First-principles data

Task: estimate the PBEsol result for In5B2AsSb6 (R3m, rhombohedral).
Answer: lowest ω_opt(Γ) (< 0 if imaginary) 20.17 cm^-1

Task: estimate the r2SCAN-L result for Au3Si (Pmmm).
Answer: electronic density of states near the Fermi level (within about 0.2 eV) 0.296 states/eV per atom and mean Fermi velocity ⟨v_F⟩ 9.778 10⁵ m/s

Q: What does PBEsol give for AlScIrPt (F-43m, cubic) (with the lattice vectors of MgScIrPt)?
A: The electronic density of states near the Fermi level (within about 0.2 eV) is 0.602 states/eV per atom, the mean Fermi velocity ⟨v_F⟩ is 5.077 10⁵ m/s, the ħω_p (directional average) is 5.704 eV and the ρ × λ (directional average) is 9.434 10⁻¹⁶ Ω m².

Q: What does PBEsol give for Cs2Rb2Au2HCl (P2/m, monoclinic)?
A: The mean electronic dielectric constant ε_∞ is 3.499 and the long-wavelength index of refraction (isotropic average) is 1.871.

Q: What does SevenNet-0 (machine-learned potential) give for Mg2SiTe3Se (Cm, monoclinic) (remark: doubtful: it relaxed to a cell whose proportions differ from the given one's by over 8%)?
A: The ΔH_f is -0.61 eV per atom.

Q: What does PBEsol give for Tl3SbS3 (Cm, monoclinic)?
A: The volume is 32.3 Å³ per atom.

Q: What does LDA give for α-tungsten diphosphide (-3% biaxial strain parallel to (100))?
A: The electronic density of states near the Fermi level (within about 0.2 eV) is 0.310 states/eV per atom.

Q: What does PBEsol give for InGa3Al2N6 (P3m1, trigonal) (remark: doubtful)?
A: The mean electronic dielectric constant ε_∞ is 5.903, the direction-averaged lattice contribution to the thermal conductivity at 300 K is 78.08 W/mK, the lattice thermal conductivity perpendicular to the c axis at 300 K is 100.4 W/mK, the κ_ph ∥ c at 300 K is 33.45 W/mK, the κ_l,avg (300 K, no isotope scattering) is 81.97 W/mK and the long-wavelength index of refraction (isotropic average) is 2.430.